Formula; System; Method; Remark; Result
SiO2-covered Si(001) (model #2); "Si atom (bonded to 1 H at 1.48 Å and 4 O at 1.69 to 1.81 Å; bonded to the added H; 2.6 Å into the amorphous SiO2 from the interface) at interstitial H (charge -1; 3.8 Å into the amorphous SiO2 from the interface) in a stack"; r2SCAN ΔSCF on HSE06 geometries; "atoms' shifts narrowly missed their lab check; one small model of the interface; the frozen core made Si's shifts 12% too large in test molecules"; defect-induced shift in the Si 2p binding energy of the same atom -2.09 eV
diamond cubic Si; C-F pair (C_Si–F_i), charge -1, atom: Si with 1 F at 1.89 Å, 1 C at 2.07 Å and 3 Si at 2.42 to 2.46 Å, 1.9 Å from the defect; r2SCAN ΔSCF; "such values missed their lab check; one k-point can split like atoms by about 0.3 eV; the frozen core may make Si's shifts 10 to 20% too large"; "binding-energy shift of the Si 2p photoemission peak from its position in the defect-free material 0.62 eV; initial-state contribution to the Si 2p core-level shift relative to the perfect crystal 0.59 eV; final-state relaxation contribution to the Si 2p BE shift from the perfect-lattice value 0.03 eV"